Simulation summary

Formula, Case, Method, net p-electron spin within the atom's projector augmented-wave sphere [electrons]
wurtzite zinc oxide, "complex of substitutional N on the O site and substitutional Na on the Zn site, charge -1, spin 1/2, about C3v symmetry, nucleus: O with 4 Zn at 1.96 to 2.01 Å, 3.01 Å from the atom with the most spin, mean of 3 alike", HSE06, 0.020